Simulation summary

The (100) surface of CoNi3H6 (P1) was studied in DFT-r2SCAN, where its specific surface energy equals 0.64 J m-2. In3O4 (Fd-3m) was studied in linear response in PBEsol, where its λ equals 1.91.